First-principles data

PBEsol run on Re diffusion in Ru (bulk) (remark: the same calculation in r2SCAN missed its lab check) finished: activation energy for migration of the Re–vacancy pair on Ru sites = 2.54 eV